Computed values

According to DFT-r2SCAN, CsHgF5 [Imma] has a plasma frequency of 0.93 eV, a rms Fermi velocity of 1.23 ×10⁵ m/s, a resistivity times mean free path of 79.7 ×10⁻¹⁶ Ω m², a lowest plasma frequency of 0.61 eV, a highest plasma frequency of 1.34 eV and a resistivity times mean free path along best axis of 44.2 ×10⁻¹⁶ Ω m².

At the DFT-r2SCAN level, Ta2Ru3Ge [P4/mmm] shows a plasma frequency of 4.54 eV, a rms Fermi velocity of 4.41 ×10⁵ m/s, a resistivity times mean free path of 11.8 ×10⁻¹⁶ Ω m², a lowest plasma frequency of 2.18 eV, a highest plasma frequency of 5.34 eV and a resistivity times mean free path along best axis of 8.94 ×10⁻¹⁶ Ω m².

According to DFT-r2SCAN, rhombohedral SrLa2Ni [R3m, #160] has a plasma frequency of 2.37 eV, a resistivity times mean free path of 27.5 ×10⁻¹⁶ Ω m², a lowest plasma frequency of 2.06 eV, a highest plasma frequency of 2.51 eV, a resistivity times mean free path along best axis of 25.1 ×10⁻¹⁶ Ω m² and a resistivity times mean free path along worst axis of 33.9 ×10⁻¹⁶ Ω m².

At the DFT-r2SCAN level, orthorhombic IrIn5 [Pmma, #51] shows a plasma frequency of 4.72 eV, a rms Fermi velocity of 7.68 ×10⁵ m/s, a resistivity times mean free path of 17.8 ×10⁻¹⁶ Ω m², a lowest plasma frequency of 3.56 eV, a highest plasma frequency of 5.42 eV and a resistivity times mean free path along best axis of 13.7 ×10⁻¹⁶ Ω m².

At the DFT-r2SCAN level, orthorhombic Ti2TaV2B6 [Cmmm, #65] shows a plasma frequency of 3.28 eV, a rms Fermi velocity of 4.13 ×10⁵ m/s, a resistivity times mean free path of 20.0 ×10⁻¹⁶ Ω m², a lowest plasma frequency of 2.85 eV, a highest plasma frequency of 3.84 eV and a resistivity times mean free path along best axis of 15.2 ×10⁻¹⁶ Ω m².

According to r²SCAN+rVV10, orthorhombic InSn2Te3 [Immm, #71] has a plasma frequency of 3.59 eV, a rms Fermi velocity of 6.33 ×10⁵ m/s, a resistivity times mean free path of 27.1 ×10⁻¹⁶ Ω m², a lowest plasma frequency of 3.29 eV, a highest plasma frequency of 3.73 eV and a resistivity times mean free path along best axis of 24.6 ×10⁻¹⁶ Ω m².

At the DFT-r2SCAN level, monoclinic MgZn5Ga6 [P2/m, #10] shows a plasma frequency of 9.78 eV, a rms Fermi velocity of 13.7 ×10⁵ m/s, a resistivity times mean free path of 7.46 ×10⁻¹⁶ Ω m², a lowest plasma frequency of 9.25 eV, a highest plasma frequency of 10.28 eV and a resistivity times mean free path along best axis of 6.83 ×10⁻¹⁶ Ω m².

According to r²SCAN+rVV10, tetragonal Ba4ZnIn [P4/mmm, #123] has a plasma frequency of 2.72 eV, a rms Fermi velocity of 4.56 ×10⁵ m/s, a resistivity times mean free path of 31.4 ×10⁻¹⁶ Ω m², a lowest plasma frequency of 1.22 eV, a highest plasma frequency of 3.22 eV and a resistivity times mean free path along best axis of 22.7 ×10⁻¹⁶ Ω m².

According to DFT-r2SCAN, Y4Rh2Pd [I-42d] has a plasma frequency of 2.25 eV, a rms Fermi velocity of 3.76 ×10⁵ m/s, a resistivity times mean free path of 39.0 ×10⁻¹⁶ Ω m², a lowest plasma frequency of 2.16 eV, a highest plasma frequency of 2.29 eV and a resistivity times mean free path along best axis of 37.6 ×10⁻¹⁶ Ω m².

At the DFT-r2SCAN level, orthorhombic NbRhIrPt [Pmmm, #47] shows a plasma frequency of 4.92 eV, a rms Fermi velocity of 4.57 ×10⁵ m/s, a resistivity times mean free path of 10.4 ×10⁻¹⁶ Ω m², a lowest plasma frequency of 4.74 eV, a highest plasma frequency of 5.08 eV and a resistivity times mean free path along best axis of 9.65 ×10⁻¹⁶ Ω m².

According to DFT-r2SCAN, trigonal Mg6Rh2Ag [P-3m1, #164] has a plasma frequency of 5.51 eV, a rms Fermi velocity of 6.40 ×10⁵ m/s, a resistivity times mean free path of 11.3 ×10⁻¹⁶ Ω m², a lowest plasma frequency of 5.24 eV, a highest plasma frequency of 5.64 eV and a resistivity times mean free path along best axis of 10.9 ×10⁻¹⁶ Ω m².

At the DFT-r2SCAN level, rhombohedral La3Pt8Ag [R3m, #160] shows a plasma frequency of 3.41 eV, a rms Fermi velocity of 3.76 ×10⁵ m/s, a resistivity times mean free path of 17.4 ×10⁻¹⁶ Ω m², a lowest plasma frequency of 3.30 eV, a highest plasma frequency of 3.47 eV and a resistivity times mean free path along best axis of 16.1 ×10⁻¹⁶ Ω m².

At the DFT-r2SCAN level, hexagonal IrZn3 [P6_3/mmc, #194] shows a plasma frequency of 6.06 eV, a rms Fermi velocity of 7.65 ×10⁵ m/s, a resistivity times mean free path of 10.7 ×10⁻¹⁶ Ω m², a lowest plasma frequency of 5.53 eV, a highest plasma frequency of 7.01 eV and a resistivity times mean free path along best axis of 8.24 ×10⁻¹⁶ Ω m².

According to DFT-r2SCAN, orthorhombic Mn2Pd2Pt [Immm, #71] has a plasma frequency of 3.72 eV, a rms Fermi velocity of 4.45 ×10⁵ m/s, a resistivity times mean free path of 17.8 ×10⁻¹⁶ Ω m², a lowest plasma frequency of 3.06 eV, a highest plasma frequency of 4.08 eV and a resistivity times mean free path along best axis of 14.0 ×10⁻¹⁶ Ω m².

According to DFT-r2SCAN, rhombohedral Nb2W5 [R-3m, #166] has a plasma frequency of 6.62 eV, a rms Fermi velocity of 8.38 ×10⁵ m/s, a resistivity times mean free path of 9.84 ×10⁻¹⁶ Ω m², a lowest plasma frequency of 6.28 eV, a highest plasma frequency of 6.79 eV and a resistivity times mean free path along best axis of 9.60 ×10⁻¹⁶ Ω m².

At the DFT-r2SCAN level, hexagonal ScWB4 [P6/mmm, #191] shows a plasma frequency of 6.04 eV, a rms Fermi velocity of 6.95 ×10⁵ m/s, a resistivity times mean free path of 9.95 ×10⁻¹⁶ Ω m², a lowest plasma frequency of 5.36 eV, a highest plasma frequency of 6.35 eV and a resistivity times mean free path along best axis of 9.17 ×10⁻¹⁶ Ω m².

At the DFT-r2SCAN level, orthorhombic Ti2Rh5Pt [Pbam, #55] shows a plasma frequency of 5.37 eV, a rms Fermi velocity of 5.08 ×10⁵ m/s, a resistivity times mean free path of 9.23 ×10⁻¹⁶ Ω m², a lowest plasma frequency of 5.10 eV, a highest plasma frequency of 5.55 eV and a resistivity times mean free path along best axis of 8.78 ×10⁻¹⁶ Ω m².

At the DFT-r2SCAN level, orthorhombic Pd8Au2P [Immm, #71] shows a plasma frequency of 3.92 eV, a rms Fermi velocity of 4.93 ×10⁵ m/s, a resistivity times mean free path of 16.9 ×10⁻¹⁶ Ω m², a lowest plasma frequency of 3.24 eV, a highest plasma frequency of 4.26 eV and a resistivity times mean free path along best axis of 15.0 ×10⁻¹⁶ Ω m².

According to DFT-r2SCAN, tetragonal Y3Pd12Sn [P4/mmm, #123] has a plasma frequency of 3.28 eV, a rms Fermi velocity of 5.23 ×10⁵ m/s, a resistivity times mean free path of 25.4 ×10⁻¹⁶ Ω m², a lowest plasma frequency of 2.65 eV, a highest plasma frequency of 3.56 eV and a resistivity times mean free path along best axis of 22.3 ×10⁻¹⁶ Ω m².

At the DFT-r2SCAN level, rhombohedral ScAu4Zn2Al [R-3m, #166] shows a plasma frequency of 6.38 eV, a rms Fermi velocity of 8.77 ×10⁵ m/s, a resistivity times mean free path of 11.0 ×10⁻¹⁶ Ω m², a lowest plasma frequency of 6.30 eV, a highest plasma frequency of 6.55 eV and a resistivity times mean free path along best axis of 10.7 ×10⁻¹⁶ Ω m².

According to DFT-r2SCAN, tetragonal Ti5MoGa2 [P-4m2, #115] has a plasma frequency of 3.21 eV, a rms Fermi velocity of 2.59 ×10⁵ m/s, a resistivity times mean free path of 13.1 ×10⁻¹⁶ Ω m², a lowest plasma frequency of 2.97 eV, a highest plasma frequency of 3.33 eV and a resistivity times mean free path along best axis of 12.5 ×10⁻¹⁶ Ω m².

According to DFT-r2SCAN, Pd2Ag9Au [P-1] has a plasma frequency of 6.91 eV, a rms Fermi velocity of 10.5 ×10⁵ m/s, a resistivity times mean free path of 11.1 ×10⁻¹⁶ Ω m², a lowest plasma frequency of 6.69 eV, a highest plasma frequency of 7.11 eV and a resistivity times mean free path along best axis of 10.6 ×10⁻¹⁶ Ω m².

According to DFT-r2SCAN, tetragonal Ca2Ir3ZnSi4 [P-4m2, #115] has a plasma frequency of 4.50 eV, a rms Fermi velocity of 5.16 ×10⁵ m/s, a resistivity times mean free path of 13.3 ×10⁻¹⁶ Ω m², a lowest plasma frequency of 3.15 eV, a highest plasma frequency of 5.03 eV and a resistivity times mean free path along best axis of 10.6 ×10⁻¹⁶ Ω m².

According to DFT-r2SCAN, monoclinic Mn5Co [C2/m, #12] has a plasma frequency of 3.37 eV, a rms Fermi velocity of 3.47 ×10⁵ m/s, a resistivity times mean free path of 16.2 ×10⁻¹⁶ Ω m², a lowest plasma frequency of 1.80 eV, a highest plasma frequency of 3.96 eV and a resistivity times mean free path along best axis of 11.9 ×10⁻¹⁶ Ω m².

At the DFT-r2SCAN level, tetragonal Ta4MnFe3 [P4/mmm, #123] shows a plasma frequency of 4.37 eV, a rms Fermi velocity of 4.50 ×10⁵ m/s, a resistivity times mean free path of 12.6 ×10⁻¹⁶ Ω m², a lowest plasma frequency of 3.49 eV, a highest plasma frequency of 4.74 eV and a resistivity times mean free path along best axis of 10.5 ×10⁻¹⁶ Ω m².

According to DFT-r2SCAN, cubic Sc4CoGa12 [Im-3m, #229] has a plasma frequency of 3.74 eV, a rms Fermi velocity of 6.11 ×10⁵ m/s and a resistivity times mean free path of 22.5 ×10⁻¹⁶ Ω m².

According to DFT-r2SCAN, tetragonal La2Ir4GeSb3 [P-4m2, #115] has a plasma frequency of 3.53 eV, a rms Fermi velocity of 4.23 ×10⁵ m/s, a resistivity times mean free path of 18.4 ×10⁻¹⁶ Ω m², a lowest plasma frequency of 2.27 eV, a highest plasma frequency of 4.02 eV and a resistivity times mean free path along best axis of 14.5 ×10⁻¹⁶ Ω m².

At the DFT-r2SCAN level, tetragonal Co3ZnIn2 [P4/mmm, #123] shows a plasma frequency of 3.09 eV, a rms Fermi velocity of 4.07 ×10⁵ m/s, a resistivity times mean free path of 21.9 ×10⁻¹⁶ Ω m², a lowest plasma frequency of 2.66 eV, a highest plasma frequency of 3.29 eV and a resistivity times mean free path along best axis of 19.0 ×10⁻¹⁶ Ω m².

At the DFT-r2SCAN level, monoclinic Ba3Au4Ga2 [C2/m, #12] shows a plasma frequency of 3.43 eV, a rms Fermi velocity of 4.61 ×10⁵ m/s, a resistivity times mean free path of 21.3 ×10⁻¹⁶ Ω m², a lowest plasma frequency of 2.94 eV, a highest plasma frequency of 3.90 eV and a resistivity times mean free path along best axis of 18.5 ×10⁻¹⁶ Ω m².

At the DFT-r2SCAN level, orthorhombic Sc3CoIr2 [Cmmm, #65] shows a plasma frequency of 3.43 eV, a rms Fermi velocity of 5.91 ×10⁵ m/s, a resistivity times mean free path of 26.0 ×10⁻¹⁶ Ω m², a lowest plasma frequency of 3.26 eV, a highest plasma frequency of 3.54 eV and a resistivity times mean free path along best axis of 23.1 ×10⁻¹⁶ Ω m².

At the DFT-r2SCAN level, tetragonal TaVW4 [P4/mmm, #123] shows a plasma frequency of 6.34 eV, a rms Fermi velocity of 7.92 ×10⁵ m/s, a resistivity times mean free path of 10.3 ×10⁻¹⁶ Ω m², a lowest plasma frequency of 5.67 eV, a highest plasma frequency of 6.65 eV and a resistivity times mean free path along best axis of 9.30 ×10⁻¹⁶ Ω m².

According to r²SCAN+rVV10, Y4IrTeSe2 [P2/m] has a plasma frequency of 2.28 eV, a rms Fermi velocity of 3.35 ×10⁵ m/s, a resistivity times mean free path of 33.4 ×10⁻¹⁶ Ω m², a lowest plasma frequency of 1.26 eV, a highest plasma frequency of 2.84 eV and a resistivity times mean free path along best axis of 21.1 ×10⁻¹⁶ Ω m².